Relaxed structures from a DFT study of these cases:
- an O vacancy with added H near the interface of Al2O3 on GaN(0001)
- an O vacancy near the interface of Al2O3 on GaN(0001)

They can include metastable forms and reference structures, such as a clean host or a free molecule. Learned potentials proposed many of the starting structures, and made any amorphous part.

A periodic cell (Al52Ga75H5N75O78, charge +3), relaxed in HSE06:
285
Lattice="11.4785 0 0 -0.4415 11.47 0 -0.3313 -0.3754 23.6772" pbc="T T T"
N 0.796 10.098 0.032
N 8.757 2.471 0.126
N 2.533 4.018 0.064
N 7.877 5.51 0.063
N 6.964 8.568 0.148
N 6.545 0.186 0.23
N 0.341 1.698 0.201
N 10.964 4.793 0.194
N 4.746 6.287 0.164
N 3.902 9.38 0.189
N 1.687 7.071 0.259
N 10.056 7.836 0.287
N 9.164 10.893 0.287
Ga 5.166 1.491 0.674
Ga 2.162 2.208 0.703
Ga 7.37 3.747 0.696
Ga 2.546 10.645 0.745
Ga 10.483 3.004 0.809
Ga 4.319 4.489 0.753
Ga 1.249 5.257 0.831
Ga 9.58 6.023 0.843
Ga 6.555 6.766 0.775
Ga 3.483 7.588 0.829
Ga 0.349 8.368 0.84
Ga 5.672 9.843 0.825
Ga 10.972 11.347 0.806
Ga 8.306 0.739 0.854
Ga 8.689 9.09 0.888
N 5.191 1.454 2.658
N 2.12 2.215 2.67
N 10.51 2.979 2.744
N 7.403 3.739 2.684
N 4.313 4.501 2.71
N 6.534 6.795 2.732
N 2.545 10.634 2.707
N 10.964 11.383 2.746
N 8.295 0.702 2.777
N 1.241 5.272 2.762
N 9.62 6.028 2.779
N 3.441 7.571 2.762
N 0.361 8.337 2.775
N 8.732 9.094 2.809
N 5.654 9.863 2.758
Ga 3.439 0.949 3.335
Ga 5.644 3.226 3.33
Ga 6.513 0.193 3.357
Ga 0.365 1.706 3.363
Ga 8.733 2.491 3.377
Ga 2.561 3.983 3.367
Ga 10.952 4.757 3.396
Ga 7.843 5.51 3.367
Ga 4.768 6.281 3.36
Ga 1.681 7.054 3.405
Ga 10.069 7.815 3.403
Ga 6.96 8.576 3.398
Ga 3.877 9.365 3.364
Ga 0.803 10.118 3.402
Ga 9.184 10.892 3.387
N 6.523 0.184 5.307
N 3.432 0.945 5.297
N 0.358 1.705 5.323
N 8.748 2.477 5.333
N 5.647 3.233 5.293
N 2.549 3.986 5.327
N 10.953 4.753 5.35
N 7.855 5.524 5.319
N 4.764 6.291 5.317
N 6.971 8.59 5.341
N 3.876 9.352 5.317
N 9.189 10.887 5.335
N 1.671 7.041 5.362
N 10.075 7.811 5.362
N 0.792 10.103 5.356
Ga 8.291 0.686 5.939
Ga 5.198 1.453 5.927
Ga 7.41 3.743 5.939
Ga 4.319 4.503 5.929
Ga 6.534 6.8 5.942
Ga 3.442 7.567 5.948
Ga 8.745 9.1 5.948
Ga 5.641 9.873 5.942
Ga 2.565 10.633 5.941
Ga -0.085 -0.073 5.96
Ga 2.115 2.207 5.971
Ga 10.515 2.972 5.979
Ga 1.232 5.253 5.987
Ga 9.619 6.018 5.96
Ga 0.359 8.318 5.992
N -0.073 -0.078 7.92
N 8.296 0.672 7.895
N 5.194 1.452 7.88
N 2.11 2.201 7.946
N 7.417 3.745 7.892
N 4.309 4.512 7.885
N 9.62 6.01 7.925
N 6.544 6.817 7.894
N 3.431 7.563 7.916
N 8.762 9.101 7.904
N 5.635 9.878 7.897
N 2.566 10.628 7.892
N 10.524 2.97 7.956
N 1.221 5.238 7.975
N 0.368 8.301 7.998
Ga 6.522 0.195 8.525
Ga 3.448 0.926 8.534
Ga 8.735 2.452 8.509
Ga 5.642 3.236 8.472
Ga 7.843 5.529 8.53
Ga 4.781 6.296 8.488
Ga 10.032 7.788 8.515
Ga 6.978 8.62 8.493
Ga 3.876 9.355 8.526
Ga 0.819 10.134 8.514
Ga 9.196 10.891 8.532
Ga 0.351 1.683 8.598
Ga 2.574 3.976 8.567
Ga 10.922 4.756 8.617
Ga 1.71 6.994 8.563
N 8.725 2.447 10.447
N 5.641 3.251 10.41
N 4.783 6.317 10.423
N 7.003 8.673 10.434
N 6.495 0.232 10.487
N 3.439 0.902 10.499
N 7.809 5.543 10.499
N 10.053 7.771 10.516
N 3.864 9.35 10.479
N 0.843 10.078 10.498
N 9.228 10.903 10.481
N 0.347 1.648 10.618
N 2.605 3.958 10.558
N 10.877 4.76 10.637
N 1.693 6.949 10.665
Ga 0.365 8.279 10.774
Ga 7.4 3.726 10.998
Ga 4.396 4.547 11.05
Ga 5.175 1.514 11.078
Ga 2.146 2.162 11.121
Ga 10.44 2.923 11.118
Ga 6.519 6.881 11.051
Ga 3.497 7.574 11.111
Ga 8.774 9.149 11.054
Ga 5.643 9.911 11.052
Ga 8.285 0.672 11.153
Ga 2.586 10.607 11.178
Ga -0.513 11.277 11.222
Ga 1.213 5.107 11.253
Ga 9.501 6.041 11.251
H 8.297 0.555 12.689
O 7.334 3.418 12.836
O 6.6 7.433 12.811
O 4.809 2.033 12.894
O 4.85 4.778 12.906
O 3.907 7.527 12.911
O 9.107 9.059 12.9
O 5.368 9.978 12.889
O 1.999 1.899 13.036
O 10.316 2.768 13.04
O 1.137 4.382 13.008
O -0.226 10.673 13.025
O 8.987 6.249 13.116
O 2.622 10.814 13.089
H 10.978 5.707 13.427
Al 8.14 7.78 13.634
Al 0.522 2.689 13.719
Al 5.71 3.4 13.728
Al 5.341 8.371 13.808
Al 8.693 2.983 13.898
Al 4.173 6.08 13.868
Al 4.196 10.751 13.968
Al 3.462 2.006 14.094
Al 1.572 -0.203 14.191
Al 10.374 9.502 14.177
O -0.339 5.883 14.355
O 8.514 1.408 14.723
Al 1.177 5.03 14.725
O 0.245 1.07 14.809
O 2.735 5.841 14.807
O 6.965 8.684 14.839
Al 9.394 5.899 14.93
O 5.362 0.574 14.96
O 4.216 3.365 15.008
O 5.184 6.868 15.032
O 4.286 9.367 15.03
O 9.076 4.154 15.129
O 9.574 7.874 15.076
O 2.923 0.727 15.244
O 6.743 3.083 15.208
O 0.578 9.815 15.21
Al 10.013 0.694 15.292
O 1.002 3.344 15.311
O 9.329 10.449 15.262
Al 6.899 1.24 15.576
O 7.607 6.041 15.756
Al 7.859 9.753 15.944
Al 6.507 7.384 16.139
Al 7.543 4.306 16.298
O 0.954 5.838 16.46
Al 2.584 6.406 16.483
O 7.1 11.177 16.519
Al 4.345 0.855 16.561
Al 0.589 2.031 16.585
Al 4.393 3.86 16.738
O 2.452 8.161 16.741
Al 3.999 9.12 16.713
O 10.296 1.51 16.772
Al 0.956 9.253 16.848
O 9.838 6.014 16.891
Al 9.544 7.756 16.953
O 7.915 8.406 17.101
O 6.04 1.5 17.176
Al -0.246 5.068 17.345
O 3.742 2.366 17.415
O 5.979 4.485 17.375
O 5.268 8.01 17.352
O 3.919 10.74 17.45
O 3.351 5.178 17.48
O 10.807 8.866 17.451
O 0.008 3.407 17.657
O 8.658 3.96 17.761
O 1.391 1.169 17.872
Al 9.616 2.497 18.049
Al 7.078 0.461 18.067
O 1.551 9.857 18.449
O 8.485 1.238 18.7
Al 8.984 5.516 18.745
O 9.639 7.269 19.05
Al 1.498 -0.015 19.149
Al 5.068 7.692 19.095
Al 3.479 2.38 19.173
Al 5.914 4.681 19.197
O 10.849 5.101 19.164
Al 10.236 9.318 19.152
O 5.867 10.862 19.236
O 1.645 6.658 19.329
O 3.72 8.82 19.35
O 8.643 10.161 19.327
O -0.662 11.015 19.334
O 2.159 3.631 19.403
Al 2.946 5.324 19.373
Al 4.054 10.666 19.359
Al 0.349 3.39 19.489
O 4.668 6.027 19.459
O 3.349 0.622 19.572
O 10.538 2.191 19.58
Al 1.933 8.466 19.625
Al 9.813 0.492 19.68
O 4.915 3.306 19.729
O 7.529 5.245 19.728
Al -0.201 6.743 19.858
O 6.495 8.151 19.924
Al 7.074 9.757 19.872
O 0.112 8.517 20.074
O 1.571 -0.273 21.117
O 0.512 3.706 21.311
O 3.032 5.18 21.281
O 3.943 10.622 21.29
O 9.295 0.627 21.41
O 6.765 2.118 21.362
O 2.034 8.644 21.442
O 3.408 2.309 21.479
O 10.718 6.274 21.509
Al 5.3 2.981 21.636
O 8.983 3.89 21.586
O 5.816 4.808 21.581
O 7.225 9.791 21.636
Al 3.141 0.463 21.676
Al 7.601 5.152 21.724
O 8 6.94 21.73
O 4.82 7.676 21.718
O 10.012 9.259 21.712
Al 0.479 9.617 21.773
Al 8.37 2.146 21.924
Al 2.244 3.68 21.862
Al 6.623 8.101 21.893
Al 10.593 4.522 22.042
Al 4.477 5.929 21.982
Al 3.645 9.018 22.022
Al 9.605 7.531 22.148
Al 8.757 10.482 22.152
H 6.258 -0.22 22.889
H -0.025 1.296 22.86
H 1.367 6.72 22.919
N 3.096 0.531 23.636
N 5.267 2.88 23.657

A periodic cell (Al52Ga75H5N75O78, charge +2, net moment 1 μB), relaxed in HSE06:
285
Lattice="11.4785 0 0 -0.4415 11.47 0 -0.3313 -0.3754 23.6772" pbc="T T T"
N 0.799 10.087 0.018
N 8.76 2.459 0.122
N 2.538 4.009 0.066
N 7.878 5.497 0.064
N 6.547 0.177 0.232
N 0.344 1.689 0.199
N 10.968 4.777 0.2
N 4.75 6.279 0.164
N 6.966 8.559 0.151
N 3.91 9.374 0.192
N 1.692 7.061 0.258
N 10.056 7.829 0.271
N 9.167 10.883 0.281
Ga 5.166 1.483 0.675
Ga 2.165 2.198 0.705
Ga 7.373 3.735 0.696
Ga 2.547 10.636 0.74
Ga 10.485 2.991 0.813
Ga 4.322 4.482 0.756
Ga 1.252 5.247 0.833
Ga 9.584 6.016 0.838
Ga 6.559 6.757 0.778
Ga 3.486 7.582 0.829
Ga 0.348 8.357 0.829
Ga 5.677 9.834 0.833
Ga 10.976 11.335 0.799
Ga 8.31 0.728 0.853
Ga 8.694 9.079 0.883
N 5.189 1.446 2.658
N 2.12 2.207 2.67
N 10.51 2.969 2.746
N 7.403 3.729 2.682
N 4.312 4.494 2.71
N 6.533 6.786 2.733
N 2.545 10.626 2.701
N 10.964 11.374 2.738
N 8.295 0.693 2.775
N 1.241 5.263 2.76
N 9.62 6.019 2.772
N 3.442 7.564 2.759
N 0.36 8.329 2.763
N 8.732 9.087 2.803
N 5.653 9.855 2.762
Ga 3.437 0.938 3.34
Ga 5.643 3.218 3.333
Ga 6.512 0.186 3.36
Ga 0.365 1.695 3.367
Ga 8.732 2.482 3.379
Ga 2.559 3.975 3.372
Ga 10.952 4.75 3.399
Ga 7.845 5.502 3.369
Ga 4.765 6.275 3.365
Ga 1.68 7.046 3.403
Ga 10.069 7.807 3.401
Ga 6.962 8.568 3.401
Ga 3.873 9.357 3.37
Ga 0.802 10.108 3.399
Ga 9.187 10.882 3.389
N 6.519 0.178 5.306
N 3.427 0.934 5.3
N 0.355 1.694 5.324
N 8.745 2.47 5.33
N 5.642 3.225 5.293
N 2.544 3.98 5.328
N 10.951 4.747 5.348
N 7.853 5.517 5.318
N 4.757 6.285 5.319
N 1.668 7.033 5.349
N 10.072 7.804 5.349
N 6.969 8.584 5.341
N 3.868 9.345 5.32
N 0.79 10.096 5.343
N 9.19 10.879 5.334
Ga 8.289 0.678 5.94
Ga 5.192 1.445 5.933
Ga 7.407 3.737 5.941
Ga 4.313 4.497 5.935
Ga 6.529 6.793 5.943
Ga 5.634 9.864 5.944
Ga -0.081 -0.088 5.972
Ga 2.112 2.201 5.976
Ga 10.514 2.966 5.981
Ga 1.229 5.254 6
Ga 9.619 6.017 5.968
Ga 3.428 7.559 5.963
Ga 0.356 8.31 5.994
Ga 8.748 9.089 5.955
Ga 2.552 10.621 5.958
N -0.067 -0.096 7.928
N 8.288 0.667 7.89
N 5.184 1.446 7.883
N 2.106 2.199 7.946
N 7.41 3.74 7.891
N 4.303 4.506 7.887
N 9.618 6.01 7.924
N 6.533 6.811 7.89
N 3.41 7.556 7.922
N 8.763 9.091 7.904
N 5.625 9.872 7.894
N 2.545 10.616 7.906
N 10.519 2.961 7.95
N 1.216 5.242 7.976
N 0.363 8.293 7.956
Ga 6.515 0.188 8.525
Ga 3.435 0.914 8.542
Ga 8.731 2.447 8.508
Ga 5.635 3.232 8.476
Ga 7.842 5.529 8.527
Ga 4.763 6.296 8.49
Ga 10.065 7.791 8.55
Ga 6.976 8.614 8.485
Ga 3.862 9.345 8.532
Ga 9.194 10.886 8.525
Ga 0.349 1.671 8.595
Ga 2.562 3.979 8.574
Ga 10.919 4.752 8.615
Ga 1.669 7.013 8.625
Ga 0.801 10.08 8.574
N 8.719 2.445 10.445
N 5.636 3.247 10.415
N 4.773 6.312 10.423
N 6.988 8.672 10.42
N 6.486 0.227 10.485
N 3.431 0.895 10.507
N 7.803 5.539 10.491
N 10.048 7.774 10.505
N 3.852 9.343 10.485
N 0.82 10.039 10.535
N 9.217 10.911 10.469
N 0.344 1.652 10.607
N 2.596 3.953 10.564
N 10.871 4.75 10.625
N 1.677 6.943 10.652
Ga 7.4 3.727 10.995
Ga 4.385 4.545 11.048
Ga 6.51 6.879 11.033
Ga 8.773 9.142 11.01
Ga 5.628 9.904 11.046
Ga 8.279 0.667 11.147
Ga 5.167 1.508 11.076
Ga 2.139 2.159 11.12
Ga 10.438 2.923 11.11
Ga 3.465 7.562 11.106
Ga 9.511 6.052 11.223
Ga 0.33 8.254 11.228
Ga 2.555 10.592 11.181
Ga -0.512 11.279 11.201
Ga 1.2 5.122 11.26
H 8.272 0.577 12.685
O 7.349 3.429 12.84
O 6.564 7.443 12.794
O 4.822 2.035 12.9
O 4.845 4.776 12.91
O 3.882 7.518 12.911
O 9.038 9.127 12.872
O 5.352 9.979 12.885
O 1.998 1.903 13.05
O 10.323 2.747 13.035
O 1.142 4.381 13.013
O -0.259 10.793 13.037
O 8.94 6.284 13.066
O 2.617 10.829 13.096
H -0.293 6.563 13.621
Al 8.105 7.822 13.584
Al 0.523 2.706 13.719
Al 5.726 3.408 13.728
Al 5.308 8.369 13.793
Al 8.711 2.97 13.895
Al 4.149 6.073 13.868
Al 4.191 10.759 13.967
Al 3.469 2.02 14.09
Al 10.393 9.516 14.072
Al 1.577 -0.176 14.196
O -0.35 5.963 14.373
O 8.538 1.402 14.731
Al 1.139 5.048 14.705
O 2.708 5.842 14.814
Al 9.356 5.884 14.794
O 6.948 8.69 14.826
O 0.268 1.089 14.864
O 5.39 0.567 14.961
O 4.236 3.372 15.011
O 5.173 6.86 15.026
O 9.564 7.865 14.992
O 4.273 9.367 15.027
O 9.12 4.16 15.118
O 2.95 0.742 15.248
O 6.775 3.089 15.21
O 0.589 9.837 15.211
O 9.35 10.423 15.243
Al 10.034 0.674 15.305
O 0.958 3.375 15.318
Al 6.919 1.245 15.576
O 7.621 6.037 15.707
Al 7.856 9.764 15.915
Al 6.511 7.377 16.109
Al 7.573 4.315 16.305
O 0.93 5.827 16.491
Al 2.558 6.392 16.492
O 7.121 11.183 16.521
Al 4.366 0.857 16.551
Al 0.569 2.042 16.595
Al 4.406 3.866 16.739
O 2.454 8.149 16.746
Al 4 9.113 16.71
O 10.283 1.492 16.796
Al 9.564 7.794 16.793
Al 0.955 9.248 16.842
O 9.791 6.072 17.017
O 7.946 8.406 17.064
O 6.055 1.504 17.175
O 5.289 8.012 17.339
O 3.755 2.366 17.408
O 5.994 4.497 17.371
Al -0.289 5.082 17.369
O 3.933 10.74 17.441
O 3.358 5.176 17.48
O 10.819 8.803 17.463
O -0.026 3.414 17.666
O 8.673 3.974 17.768
O 1.38 1.204 17.909
Al 7.089 0.461 18.069
Al 9.616 2.503 18.067
O 1.563 9.861 18.435
O 8.483 1.243 18.718
Al 8.999 5.591 18.77
Al 1.479 -0.025 19.147
Al 5.081 7.688 19.08
Al 3.474 2.376 19.16
Al 5.924 4.681 19.196
O 10.864 5.11 19.196
Al 10.202 9.235 19.185
O 5.868 10.866 19.235
O 1.669 6.659 19.345
O 9.65 7.301 19.263
O 3.736 8.821 19.332
O 8.629 10.152 19.321
Al 4.057 10.668 19.348
O -0.671 10.963 19.323
O 2.162 3.632 19.399
Al 2.956 5.319 19.374
Al 0.352 3.38 19.491
O 4.677 6.026 19.457
O 3.359 0.62 19.571
O 10.549 2.171 19.59
Al 1.954 8.47 19.62
Al 9.819 0.465 19.668
O 4.914 3.307 19.721
O 7.535 5.252 19.73
Al -0.166 6.739 19.909
O 6.5 8.147 19.921
Al 7.066 9.758 19.879
O 0.157 8.526 20.097
O 1.574 -0.275 21.106
O 0.522 3.683 21.317
O 3.041 5.169 21.283
O 3.955 10.62 21.286
O 9.297 0.614 21.404
O 6.772 2.121 21.359
O 2.065 8.645 21.442
O 3.417 2.304 21.48
Al 5.301 2.976 21.633
O 8.993 3.883 21.587
O 5.819 4.8 21.579
O 10.772 6.26 21.563
O 7.22 9.784 21.641
Al 3.148 0.457 21.665
Al 7.604 5.14 21.726
O 7.997 6.924 21.741
O 4.83 7.67 21.72
O 10.008 9.249 21.694
Al 0.492 9.605 21.754
Al 8.379 2.136 21.918
Al 2.252 3.67 21.865
Al 6.629 8.09 21.896
Al 10.607 4.506 22.049
Al 4.482 5.923 21.983
Al 3.665 9.019 22.028
Al 9.612 7.516 22.123
Al 8.76 10.471 22.146
H 6.26 -0.232 22.891
H -0.021 1.291 22.858
H 1.369 6.704 22.918
N 3.097 0.523 23.63
N 5.27 2.871 23.656

A periodic cell (Al52Ga75H5N75O78, charge +1), relaxed in HSE06:
285
Lattice="11.4785 0 0 -0.4415 11.47 0 -0.3313 -0.3754 23.6772" pbc="T T T"
N 2.543 3.994 0.044
N 0.804 10.085 0.03
N 8.764 2.458 0.132
N 7.884 5.494 0.072
N 6.552 0.172 0.242
N 0.349 1.685 0.201
N 10.974 4.771 0.184
N 4.762 6.273 0.197
N 6.973 8.557 0.165
N 3.924 9.371 0.206
N 1.703 7.057 0.261
N 10.058 7.834 0.255
N 9.173 10.893 0.269
Ga 5.17 1.477 0.675
Ga 2.17 2.194 0.697
Ga 7.375 3.735 0.697
Ga 4.32 4.469 0.749
Ga 2.552 10.628 0.741
Ga 10.493 2.994 0.806
Ga 1.259 5.236 0.811
Ga 9.596 6.018 0.818
Ga 6.573 6.753 0.788
Ga 3.492 7.579 0.834
Ga 0.35 8.35 0.819
Ga 5.686 9.829 0.844
Ga 10.98 11.331 0.796
Ga 8.316 0.725 0.854
Ga 8.707 9.082 0.87
N 5.194 1.436 2.665
N 2.124 2.197 2.67
N 10.515 2.962 2.746
N 7.407 3.722 2.688
N 4.316 4.483 2.712
N 1.248 5.253 2.75
N 6.542 6.78 2.745
N 2.551 10.616 2.708
N 10.967 11.366 2.739
N 8.3 0.684 2.78
N 9.627 6.013 2.764
N 3.447 7.557 2.767
N 0.365 8.32 2.76
N 8.738 9.083 2.799
N 5.66 9.848 2.775
Ga 3.441 0.929 3.339
Ga 5.647 3.21 3.332
Ga 6.518 0.178 3.365
Ga 0.369 1.686 3.363
Ga 8.737 2.474 3.377
Ga 2.562 3.966 3.367
Ga 10.958 4.745 3.389
Ga 7.854 5.494 3.365
Ga 4.771 6.266 3.362
Ga 1.683 7.037 3.395
Ga 10.073 7.8 3.393
Ga 6.972 8.562 3.405
Ga 3.879 9.349 3.374
Ga 0.806 10.098 3.395
Ga 9.192 10.874 3.391
N 6.524 0.166 5.315
N 3.431 0.921 5.302
N 0.359 1.678 5.322
N 8.746 2.456 5.332
N 5.647 3.214 5.295
N 2.548 3.968 5.327
N 10.954 4.736 5.343
N 7.858 5.504 5.318
N 4.763 6.274 5.32
N 1.672 7.023 5.345
N 10.076 7.794 5.345
N 6.976 8.572 5.349
N 3.874 9.334 5.327
N 0.793 10.084 5.343
N 9.194 10.866 5.339
Ga 8.296 0.664 5.947
Ga 5.196 1.434 5.934
Ga 7.411 3.725 5.944
Ga 4.319 4.486 5.931
Ga 6.535 6.78 5.946
Ga 2.114 2.187 5.973
Ga 10.517 2.951 5.971
Ga 1.233 5.244 5.992
Ga 9.623 6.009 5.963
Ga 3.433 7.546 5.961
Ga 0.359 8.299 5.993
Ga 8.755 9.077 5.963
Ga 5.64 9.852 5.952
Ga 2.554 10.608 5.959
Ga -0.52 11.367 5.977
N -0.067 -0.118 7.935
N 8.295 0.647 7.901
N 5.186 1.433 7.885
N 2.107 2.18 7.943
N 10.519 2.938 7.938
N 7.412 3.725 7.897
N 4.309 4.494 7.883
N 9.619 6 7.916
N 6.54 6.793 7.896
N 3.416 7.54 7.921
N 8.77 9.073 7.913
N 5.632 9.856 7.905
N 2.545 10.598 7.907
N 1.22 5.231 7.968
N 0.365 8.28 7.954
Ga 6.517 0.178 8.531
Ga 3.438 0.894 8.541
Ga 8.733 2.43 8.512
Ga 5.634 3.219 8.484
Ga 7.852 5.513 8.538
Ga 4.77 6.282 8.495
Ga 6.986 8.596 8.496
Ga 3.864 9.329 8.535
Ga 0.345 1.65 8.594
Ga 2.568 3.964 8.556
Ga 10.915 4.731 8.588
Ga 1.673 7.005 8.621
Ga 10.072 7.773 8.567
Ga 0.803 10.062 8.588
Ga 9.198 10.862 8.551
N 8.719 2.426 10.448
N 5.625 3.237 10.424
N 4.784 6.299 10.429
N 6.998 8.646 10.432
N 6.483 0.222 10.489
N 3.43 0.872 10.501
N 2.599 3.941 10.537
N 7.824 5.516 10.506
N 10.068 7.748 10.515
N 3.854 9.326 10.485
N 0.824 10.011 10.546
N 9.219 10.878 10.501
N 0.337 1.624 10.601
N 10.867 4.718 10.575
N 1.681 6.941 10.637
Ga 7.395 3.706 11.001
Ga 6.527 6.853 11.046
Ga 5.636 9.888 11.028
Ga 5.152 1.499 11.095
Ga 2.135 2.145 11.092
Ga 10.442 2.904 11.109
Ga 4.375 4.539 11.063
Ga 3.474 7.546 11.115
Ga 8.782 9.102 11.06
Ga 8.279 0.648 11.158
Ga 1.189 5.119 11.168
Ga 9.548 6.018 11.237
Ga 0.336 8.239 11.25
Ga 2.556 10.573 11.197
Ga -0.503 11.248 11.236
H 8.257 0.581 12.697
O 7.294 3.381 12.835
O 6.641 7.345 12.819
O 4.751 2.03 12.913
O 1.01 4.37 12.89
O 4.759 4.777 12.938
O 3.9 7.507 12.925
H 0.233 8.141 12.861
O 9.075 9.028 12.909
O 5.399 9.951 12.858
O 1.987 1.889 12.979
O 10.296 2.684 13.038
O 9.136 6.184 13.11
O -0.231 10.737 13.056
O 2.636 10.77 13.115
Al 8.191 7.69 13.643
Al 0.486 2.516 13.714
Al 5.662 3.392 13.739
Al 5.379 8.337 13.787
Al 8.66 2.906 13.886
Al 4.08 6.081 13.932
Al 4.24 10.753 13.944
Al 3.373 2.036 14.116
Al 10.459 9.412 14.106
Al 1.146 11.155 14.268
Al 1.186 4.873 14.51
O 0.268 1.021 14.847
O 8.527 1.357 14.764
Al 9.474 5.774 14.848
O 7 8.638 14.804
O 2.564 5.88 14.875
O 5.381 0.572 14.959
O 4.165 3.402 15.008
O 9.659 7.753 15.023
O 4.421 9.391 15.01
O 8.994 4.09 15.102
O 5.152 6.844 15.051
O 6.697 3.054 15.203
O 1.252 3.226 15.192
O -0.277 5.435 15.202
O 0.579 9.672 15.229
O 9.371 10.397 15.245
O 2.935 0.707 15.252
Al 10.053 0.659 15.35
Al 6.9 1.236 15.585
O 7.617 6.032 15.65
Al 7.862 9.749 15.892
Al 6.527 7.36 16.117
Al 7.514 4.316 16.265
Al 2.473 6.53 16.548
O 7.096 11.147 16.511
Al 4.363 0.867 16.556
Al 0.649 2.176 16.632
O 10.339 1.699 16.726
Al 4.31 3.913 16.733
O 2.653 8.257 16.666
Al 4.12 9.178 16.687
Al 9.538 7.797 16.833
Al 0.916 8.898 16.873
Al -0.207 5.359 17.007
O 9.667 6.085 17.148
O 0.806 6.798 17.06
O 7.923 8.405 17.051
O 6.059 1.493 17.189
O 5.915 4.533 17.33
O 3.747 2.381 17.411
O 5.348 8.039 17.36
O 0.271 3.74 17.525
O 3.205 5.202 17.455
O 10.683 8.915 17.495
O 3.984 10.767 17.461
O 8.556 3.949 17.75
O 1.377 1.252 17.928
Al 9.482 2.511 18.02
Al 7.068 0.413 18.059
O 1.542 9.768 18.42
O 8.488 1.188 18.669
Al 9.048 5.56 18.809
Al 1.496 -0.067 19.084
Al 5.091 7.686 19.083
Al 3.479 2.365 19.176
Al 5.933 4.671 19.158
Al 10.203 9.239 19.225
O 10.797 5.088 19.296
O 5.879 10.851 19.262
O -0.654 10.989 19.34
O 10.552 2.26 19.422
Al 0.34 3.518 19.382
Al 2.955 5.329 19.417
O 4.68 6.012 19.416
O 9.651 7.323 19.384
O 3.756 8.819 19.388
O 8.641 10.175 19.375
Al 4.071 10.656 19.365
O 2.198 3.636 19.463
O 1.717 6.646 19.535
Al 9.857 0.509 19.647
O 3.36 0.594 19.55
O 4.943 3.291 19.717
O 7.533 5.237 19.737
Al 1.964 8.459 19.675
Al -0.151 6.716 19.925
O 6.502 8.143 19.95
Al 7.081 9.75 19.9
O 0.17 8.528 20.133
O 1.59 -0.287 21.112
O 0.518 3.658 21.293
O 3.088 5.139 21.32
O 3.978 10.628 21.308
O 9.338 0.661 21.389
O 6.78 2.106 21.372
O 3.443 2.276 21.471
O 2.079 8.662 21.491
Al 5.309 2.971 21.622
O 8.992 3.881 21.598
O 5.825 4.792 21.604
O 10.816 6.271 21.615
Al 3.15 0.442 21.667
Al 7.606 5.139 21.712
O 4.841 7.653 21.747
O 10.017 9.273 21.706
O 7.228 9.791 21.663
Al 2.247 3.642 21.815
O 7.998 6.919 21.76
Al 0.5 9.605 21.756
Al 8.385 2.15 21.93
Al 6.638 8.088 21.907
Al 10.624 4.509 22.014
Al 4.499 5.91 22.023
Al 3.686 9.018 22.036
Al 9.626 7.521 22.085
Al 8.776 10.499 22.125
H 6.264 -0.242 22.902
H -0.016 1.29 22.86
H 1.377 6.704 22.921
N 3.103 0.515 23.639
N 5.275 2.863 23.662
